According to AM05, BeZnSeTe [Pmm2, orthorhombic] has a computed VBM–CBM gap of 1.43 eV.
At the HSE06 level, Ag₂HgSiSe₃Te [Cm, monoclinic] (-1.5% biaxial strain in the (010) plane) shows an a of 8.374 Å, a unit-cell parameter b of 8.511 Å, a lattice constant c of 7.309 Å, a ρ of 6.228 g/cm3, an average nearest-neighbor distance of 2.449 Å and a d_min(Se–first shell) of 2.281 Å.
According to r2SCAN, Cu2SnTe3 [Cc] (-3% uniaxial strain along [001]) has a maximum first-shell bond length around tellurium of 2.863 Å and a mean strain normal to the load axis of 0.930 %.
At the HSE06 level, Tl₂CdTiS₄ [I-42m, tetragonal] shows a computed direct gap Eg,dir of 2.347 eV and a harmonic average of the effective mass of holes over crystal directions of 0.692 m_0.
At the PBEsol level, ZnGa₂SnN₄ [Pm, monoclinic] shows a bulk modulus of 164 GPa.
At the PBEsol level, ScBi₃Ru₂O₉ [C2/m, monoclinic] (at 15 GPa) shows a magnetic moment of 0.08 Bohr magnetons per atom.
According to PBEsol, NaZn₂AlSe₄ [Aem2, orthorhombic] (remark: doubtful) has a harmonic average of the effective mass of holes over crystal directions of 1.144 m_0.
According to PET-MAD-S 1.6 (machine-learned potential), GaAl₃P₂As₂ [Cmm2, orthorhombic] has an atomic volume of 21.7 Å³/atom.
According to PET-OMAD-S (machine-learned potential), Sc₂ZrPd [P4/mmm, tetragonal] (+1% biaxial strain in the (001) plane, other dimensions held) has a strain energy Es of 2.298 meV atom⁻¹ and a mean in-plane stress (negative in compression) of 1.811 GPa.
At the PBEsol level, LaPd4Al3 [C2/m] (+1% biaxial strain in the (0001) plane) (remark: doubtful: it relaxed to a cell whose proportions differ from the given one's by over 8%) shows an electronic DOS in a window of about ±0.2 eV centered on the Fermi energy of 0.509 states/eV per atom, a strain energy Es of 2.278 meV atom⁻¹ and a mean in-plane stress (negative in compression) of 2.227 GPa.
At the r2SCAN level, RhPb₂ [Fm-3m, cubic] shows a C44 of 18.80 GPa, a νH of 0.372, a longitudinal sound velocity vl (polycrystalline) of 3.144 km/s, a transverse acoustic velocity vT in polycrystalline form of 1.421 km/s and a θD from the mean sound velocity of 164.9 K.
At the PET-OMat-S (machine-learned potential) level, Ge3Si7 [Cm] shows a θD from the mean sound velocity of 496.3 K.
At the PBEsol level, EuAuZn₂Ge [I4mm, tetragonal] shows a wavenumber of the lowest-lying optical phonon at the Brillouin zone centre (negative if imaginary) of 63.04 1/cm.
According to MS2, HfTa₂VO₈ [C222, orthorhombic] (at 12 GPa) has a computed VBM–CBM gap of 0.00 eV.
At the HSE12s level, NbIrSi [Pnma, orthorhombic] shows a computed VBM–CBM gap of 0.00 eV.
At the PBEsol+DMFT level, VPtSe₃Te [Cm, monoclinic] (+2% biaxial strain in the (100) plane) shows a maximum dynamically screened moment of a d shell in the paramagnetic state of 1.288 μ_B and a maximum short-time (τ = 0) d-shell moment of 2.077 μ_B.